DFT results

r2SCAN+rVV10 predicts that rhombohedral BiAuS2 in R-3m has an atomic volume of 21 Å^3/atom.
r2SCANh gives tetragonal Rb4TeO5 in I4 an atomic volume of 20 Å^3/atom.
PBE gives cubic ZrCuIn in F-43m an atomic volume of 20 Å^3/atom.
r2SCAN+rVV10 gives orthorhombic LiTl2CuTe2 in Pmn2_1 an atomic volume of 25 Å^3/atom.